First-principles data

With r2SCAN, we obtain for LaY15Sc4 (P4/mmm) an electrons per atom (filled shells, La 5d) of 2.6, a band centre from the Fermi level (filled shells, La 5d) of -1.09 eV, an electrons per atom (filled shells, La 4f) of 0.1, a band centre from the Fermi level (filled shells, La 4f) of -0.60 eV, an electrons per atom (filled shells, Y 4d) of 2.1 and a band centre from the Fermi level (filled shells, Y 4d) of -0.99 eV.
Calculations on tetragonal HfRhPdZn (I-4m2, #119) with r2SCAN yield a field gradient Vzz (Hf) of -4.83 ×10²¹ V/m², a field gradient's asymmetry (Hf) of 0.00, a quadrupole coupling size (Hf) of 394 MHz, a highest NQR line (Hf) of 84.4 MHz, a field gradient Vzz (Rh) of 2.23 ×10²¹ V/m² and a field gradient's asymmetry (Rh) of 0.00.